DFT results

1. monoclinic hafnium oxide (P2_1/c), complex formed by a H interstitial and Si substituting for Hf, charge +1, C1 symmetry, local vibrational mode: the highest of 6, mainly a stretch of O-H: RPBE at r²SCAN's lattice (remark: rough, as the stretch pulls hard on its neighbours) harmonic frequency 3174 cm-1
2. α-quartz silica (P3_221), complex formed by Mg substituting for Si and C substituting for Si, charge -2, C1 symmetry, local vibrational mode: the highest of 4, mainly a stretch of O-C: HSE06 at r²SCAN's lattice (remark: its lab check passed, but had no case like this) harmonic frequency 1417 cm-1
3. c-indium oxide, H interstitial, charge +1, C1 symmetry, local vibrational mode: the highest of 4, mainly a stretch of O-H: RPBE at r²SCAN's lattice (remark: rough, as the stretch pulls hard on its neighbours) harmonic frequency 3165 cm-1
4. beta-Si3N4 (P63/m), Hf on Si's site next to Si on N's site, charge +3, Cs symmetry, local vibrational mode: the 2nd highest of 3 found about its light atoms, mostly of atoms other than the defect's Si, in a phonon gap: PBEsol at r²SCAN's lattice (remark: its lab check passed, but had no case like this; further local modes may be missing; may lie within the host's longitudinal optical band) harmonic frequency 758 cm-1
5. hydroxylated α-Al2O3(0001), with 15.3 bridging OH per nm², band of the bend of OH bonded to two Al (the 3rd highest in wavenumber of 4 such; 2 modes per cell) at the reacting site before the step O-H* + O-MoF5* → (O)2MoF4* + HF (earlier: MoF6 binds at O-H and loses F as HF), 1.4 nm² cell: rev-vdW-DF2 (remark: such values missed their lab check in r2SCAN+rVV10; less sure, as it couples to atoms that were held) harmonic freq. (intensity-weighted avg.) 776 cm-1
6. otherwise H-covered Si(001)-2×1, band of the rock of GeH3 bonded to Ge (mixed with the rock of GeH3 bonded to Si; 2 modes per cell) at the reacting site after the step Ge2H6(g) → GeH3* + GeH3* (at neighbouring atoms of two dimers in one row (bare Si and bare Ge)), 2.4 nm² cell: r²SCAN+rVV10 (remark: the product may have lower forms) harmonic freq. (intensity-weighted avg.) 463 cm-1, harmonic wavenumber with deuterium substituted for hydrogen 337 cm-1
7. aluminum nitride, C interstitial, charge +2, C3v symmetry, local vibrational mode: the only one, mainly a stretch of N-C: RPBE at r²SCAN's lattice harmonic frequency 1955 cm-1
8. a-Si2N2O with NH2, OH and NH surface densities of 1.7, 3.4 and 3.4 nm⁻², band of the N-H stretch of hydrogen-bonded NH bonded to two Si (the lower in wavenumber of 2 such; one mode per cell), 1.2 nm² supercell: PBEsol (remark: such values missed their lab check in r2SCAN+rVV10; one small patch, and a learned potential made the glass) harmonic vibrational frequency 3246 cm-1
9. anatase titanium dioxide (I4_1/amd), complex formed by a H interstitial and N substituting for O, charge 0, Cs symmetry, local vibrational mode: the highest of 2, mainly a stretch of N-H: HSE06 at r²SCAN's lattice harmonic frequency 3409 cm-1
10. gaseous HfBr2, name: hafnium dibromide: ωB97X-D3(BJ) ω_1 (harmonic, 4 modes in ascending order) 15 cm-1, ω_2 (harmonic, 4 modes in ascending order) 17 cm-1, ω_3 (harmonic, 4 modes in ascending order) 230 cm-1, ω_4 (harmonic, 4 modes in ascending order) 288 cm-1
11. HfZrO4 (Pc), Si on Hf's site, polar orthorhombic phase, Hf and Zr in alternate (001) planes, charge 0, C1 symmetry, local vibrational mode: the highest of 3: HSE06 at r²SCAN's lattice (remark: its lab check passed, but had no case like this; the structure may be metastable in r2SCAN) harmonic frequency 987 cm-1
12. otherwise H-covered 4H-SiC(11-20), band of the Si-H stretch of SiH bonded to three C (the higher in wavenumber of 2 such; 2 modes per cell) at the reacting site after the step SiH4(g) → SiH3* + H* (at two bonded surface atoms (bare Si and bare C)), 1.1 nm² cell: rev-vdW-DF2 (remark: the product may have lower forms) harmonic freq. (intensity-weighted avg.) 2159 cm-1
13. gaseous Ir(NO)⁺, doublet, cation of: nitrosyliridium: ωB97X-D3(BJ) ω_1 (harmonic, 4 modes in ascending order) 315 cm-1, ω_2 (harmonic, 4 modes in ascending order) 317 cm-1, ω_3 (harmonic, 4 modes in ascending order) 632 cm-1, ω_4 (harmonic, 4 modes in ascending order) 2161 cm-1
14. gaseous PtH2, name: platinum dihydride: ωB97X-D3(BJ) ω_1 (harmonic, 3 modes in ascending order) 806 cm-1, ω_2 (harmonic, 3 modes in ascending order) 2442 cm-1, ω_3 (harmonic, 3 modes in ascending order) 2497 cm-1
15. otherwise H-terminated Ge(110), band of the symmetric Si-H stretch of SiH3 bonded to Ge (one mode per cell) at the reacting site before the step SiH3* → SiH* + H2(g) (at two bonded surface atoms (Ge-SiH3 and Ge-H)), 1.4 nm² supercell: r²SCAN+rVV10 harmonic vibrational frequency 2195 cm-1, 0→1 transition wavenumber (Morse oscillator estimate) 2118 cm-1, harmonic wavenumber with deuterium substituted for hydrogen 1564 cm-1
16. gaseous VO2F, name: fluorodioxovanadium: ωB97X-D3(BJ) ω_1 (harmonic, 6 modes in ascending order) 118 cm-1, ω_2 (harmonic, 6 modes in ascending order) 250 cm-1, ω_3 (harmonic, 6 modes in ascending order) 384 cm-1, ω_4 (harmonic, 6 modes in ascending order) 743 cm-1, ω_5 (harmonic, 6 modes in ascending order) 1125 cm-1, ω_6 (harmonic, 6 modes in ascending order) 1137 cm-1
17. fluorinated wurtzite ZnO(10-10), with 11.9 F per nm², band of the Zn-F stretch of F bonded to two Zn (mixed with the antisymmetric Zn-F stretch of F bonded to two Zn; antisymmetric Zn-F stretch of F bonded to three Zn; one mode per cell), 1.3 nm² supercell: PBEsol (remark: such values missed their lab check in r2SCAN+rVV10) harmonic vibrational frequency 392 cm-1
18. bare Ru(0001), band of the symmetric Ru-N stretch of NH bonded to N and two Ru (mixed with the skeletal bend at NH bonded to N and two Ru; skeletal bend at Ru bonded to N and 9 Ru; one mode per cell) at the reacting site after the step N2H4 → NHNH2* + H* (N2H4 dissociates at a bond to H), 1.0 nm² cell: rev-vdW-DF2 (remark: such values missed their lab check in r2SCAN+rVV10; the product may have lower forms) harmonic vibrational frequency 495 cm-1